O vacancy close to the interface between SiO2 and 4H-SiC(11-20), 5.0 Å into the amorphous SiO2 from interface 1, total charge 0, reaction: Si-Si + H2 → Si-H + H-Si
functional: HISS
remark: one path at one site in one model; not checked against measurements
energy barrier from the initial state to the transition state: 1.96 eV
reverse reaction barrier: 3.42 eV
reaction energy ΔEr (EFS − EIS): -1.46 eV

non-bridging O with a dangling bond, bonded to one Si, near the SiO2/Si(001) interface of model 3, 5.3 Å into the amorphous SiO2 from interface 1, total charge 0, reaction: O-H + H′2 → O-H′ + HH′
functional: RPBE
remark: one path at one site in one model; the same calculation in HSE06 missed its lab check
energy barrier from the initial state to the transition state: 2.61 eV